{"compound": "4H-SiC", "system": "P replacing C next to Mg replacing Si, on the quasi-cubic site of C and the quasi-cubic site of Si, net spin 1 μB at charge 0 and 0 μB at charge -1", "method": "HSE06", "remark": "such barriers missed their lab check, and real ones can be far lower", "classical e⁻ capture barrier (CCD curve crossing, q_initial = 0) [eV]": 1.99, "E_b (Marcus), electron capture, q = 0 [eV]": 2.34, "Marcus barrier height for hole trapping at the defect with charge -1 [eV]": 0.15}
{"compound": "W substituting for Al at the coincidence interface of Al3Sc(111) with O-terminated α-quartz SiO2(0001)", "system": "one solute atom per 0.87 nm², matched at 3:4 surface cells, rotated by 30°, SiO2 strained by 1.7% and 1.7%", "method": "RPBE", "remark": "not checked against measurements; an idealized interface, with no sites tried inside the SiO2; the partner has distorted; a lower structure may exist", "lowest segregation energy, referenced to a substitutional site in bulk Al3Sc (negative values favour segregation) [eV]": -0.35}
{"compound": "step CH3CH(CH3)OH* → CH3C(CH3)OH* + H* on COD-precovered Ru(0001) (1.3 COD/nm²)", "system": "1.59 nm² cell, cod: 1,5-cyclooctadiene", "method": "harmonic transition-state theory on rev-vdW-DF2", "remark": "this method missed its lab check on clean surfaces' barriers; may be too fast, as any rise to the separated fragments isn't counted", "log10 of the forward rate constant in s⁻¹ at 200 °C": 5.0, "log10 of the forward rate constant in s⁻¹ at 300 °C": 6.3, "log10 of the forward rate constant in s⁻¹ at 400 °C": 7.2}
{"compound": "orthorhombic (Pca2_1) HfO2(111) ferroelectric capacitor with Ru(0001) electrodes at zero bias", "system": "6 cation planes thick, hcp Ru strained to fit the film, abrupt single-domain model, polarization counted from cubic fluorite, with 1 O removed for each outermost cation at its top interface, polarized toward the top interface", "method": "LDA on r²SCAN+rVV10 geometries", "remark": "not checked against measurements", "change in the top electron barrier on going from the stoichiometric to the off-stoichiometric interface [eV]": -0.62}
{"compound": "hydroxylated (101) face of α-cristobalite SiO2 with 4.9 OH nm⁻² present as single silanols", "system": "band of the Si-O stretch of O bonded to Si and Zn (one mode per cell) at the reacting site after the step Zn-O-H* + Hf(NMe2)4 → Zn-O-Hf(NMe2)3* + HNMe2 (earlier: ZnMe2 binds at O-H and loses Me as CH4, then H2O replaces the grafted group's Me with OH, releasing CH4), 1.6 nm² cell", "method": "PBEsol", "remark": "not checked against measurements; the product may have lower forms; rough, from few k-points", "per-cell infrared absorption intensity summed over x and y in the surface plane [km/mol]": 130}
{"compound": "gas-phase ligand substitution of IrCl(CO)3 with SiH3N(CH3)2, giving Ir(N(CH3)2)(CO)3 and releasing SiH3Cl", "method": "PW6B95-D3(BJ)//ωB97X-D3(BJ)", "remark": "not checked against measurements", "enthalpy change from reactants to products at 298 K [kJ mol⁻¹]": 52.9}
{"compound": "β-phase Si3N4(0001) at coverages of 6.0 NH2 nm⁻² and 6.0 NH nm⁻²", "system": "reaction Al-N-H* + SiH2Cl2 → Al-N-SiH2Cl* + HCl (next cycle's ligand exchange; following N-H* + AlMe3 → N-AlMe2* + CH4 and then N-AlMe2* + NH3 → N-AlMe(NH2)* + CH4 and then N-AlMe(NH2)* + NH3 → N-Al(NH2)2* + CH4; the grafted Al is bonded to one N and two NH2 of the surface), 1.50 nm² cell", "method": "r²SCAN+rVV10", "remark": "this method missed its lab check on barriers", "energy barrier relative to the adsorbed reactants [eV]": 0.46, "E(TS) − E(separated reactants) [eV]": -0.91, "E_a,rev (from adsorbed products) [eV]": 0.04, "effective barrier with desorption included (largest climb from any state to a later one along the reaction path) [eV]": 1.25}
{"compound": "ZnTe", "system": "Pb replacing Zn", "method": "G0W0@r²SCAN + r²SCAN+rVV10 relaxation energies", "remark": "spin-orbit coupling matters here, and is left out; not converged with the cell's size; not checked against measurements", "(0/+1) defect level above the top of the valence band [eV]": 0.77}
{"compound": "InP", "space_group": "P63mc", "system": "wurtzite structure, in shear on (0001) along [2-1-10], other stresses relaxed", "method": "PBEsol", "remark": "the same calculation in r2SCAN missed its lab check", "theoretical strength in shear τ_th (first local maximum of the Cauchy stress) [GPa]": 4.98}
{"compound": "gas-phase ion-pair formation e⁻ + ScEt3 → ScEt2⁺ (rearranged) + C2H5⁻ + e⁻", "method": "ωB97M-V//ωB97X-D3(BJ)", "remark": "not checked against measurements", "thermochemical threshold E_th(0 K) [eV]": 8.41}
{"compound": "single Zr adatom at a close-packed step on the Pt(100) surface", "method": "transition-state theory on RPBE with r²SCAN+rVV10's prefactor", "remark": "the same calculation in r2SCAN+rVV10 missed its lab check on barriers; the adatom is metastable, as it's lower once it enters or rearranges the surface; the prefactor is assumed, and may be tenfold off", "exchange rate per path for step descent at 25 °C [s⁻¹]": 2.2e+06, "exchange rate per path for step descent at 100 °C [s⁻¹]": 3.8e+07, "exchange rate per path for step descent at 250 °C [s⁻¹]": 9.6e+08, "exchange rate per path for step descent at 400 °C [s⁻¹]": 5.8e+09}
{"compound": "In2O3 with an amorphous structure", "system": "O atom (neighbours In at 2.01 Å (which has 5 O), In at 2.08 Å (5 O), In at 2.09 Å (5 O); 2.44 Å from the defect) at an O vacancy (charge +2; the missing O was bonded to 3 In; nearest metals In at 2.1 Å, In at 2.2 Å, In at 2.4 Å, In at 2.8 Å and In at 3.3 Å), 1 eV broadening, energy scale calibrated to ZnO's measured peak", "method": "LAK with a full core hole on r²SCAN geometries", "remark": "such values missed their lab check; a learned potential made the glass", "oxygen K-edge XAS onset (0.25 Mb cross-section threshold) [eV]": 531.04, "center of gravity of the O K-edge absorption from 528 to 548 eV [eV]": 538.14, "O K-edge XAS peak position (1st of 3 peaks) [eV]": 532.3, "O K-edge absorption peak energy (2nd of 3 peaks) [eV]": 535.6, "oxygen K-edge NEXAFS peak position (3rd peak out of 3) [eV]": 538.5}